- Ni4FeGeO8 [R3m]: r2SCAN+U V/N 10 Å³ per atom
- BiLaO$_{2}$ [P-1, no. 2]: r2SCAN+rVV10 V/N 21 Å³ per atom
- LaHf4Mo2 [P3]: r2SCAN V/N 22 Å³ per atom
- VAlBeO$_{4}$ [Pnma, no. 62]: r2SCAN+U V/N 9 Å³ per atom
- InScSr$_{3}$Sb$_{4}$ [C2, no. 5]: r2SCAN V/N 35 Å³ per atom
- BaTlF$_{5}$ [Pbcm, no. 57]: r2SCAN+rVV10 V/N 16 Å³ per atom
- V$_{3}$CrO$_{7}$ [P-1, no. 2]: r2SCAN+U V/N 10 Å³ per atom
- MoSbO$_{4}$ [Pna2$_{1}$, no. 33]: r2SCAN+U V/N 14 Å³ per atom
- Fe$_{6}$Cu$_{8}$Sr$_{2}$O$_{15}$ [C2, no. 5]: r2SCAN+U V/N 14 Å³ per atom
- GeRu$_{2}$O$_{5}$ [Pmn2$_{1}$, no. 31]: r2SCAN V/N 10 Å³ per atom
- SiSe [P222$_{1}$, no. 17]: r2SCAN+rVV10 V/N 24 Å³ per atom
- W5Si2 [P4/nmm]: r2SCAN V/N 15 Å³ per atom
- Y2BiO5 [Immm]: r2SCAN+rVV10 V/N 15 Å³ per atom
- MnScN2 [P-3m1]: r2SCAN V/N 10 Å³ per atom
- TaSnLaO$_{6}$ [P2$_{1}$/c, no. 14]: r2SCAN+rVV10 V/N 13 Å³ per atom
- ordered Mg$_{0.5}$Cd$_{0.5}$O [R-3m, no. 166]: r2SCAN V/N 11 Å³ per atom